Simulation summary

At the DD-RSH-CAM level, Mo_Al in AlGa7As8 (space group F-43m, No. 216) (chemically ordered alloy) shows an emission linewidth at 300 K for hole capture by the 0 charge state of 0.24 eV.

According to HSE06, Ni_Y in YAG (Al5Y3O12) (remark: this method missed its lab check on levels) has a FWHM at 300 K of the luminescence from electron capture by a centre of charge 0 of 0.68 eV.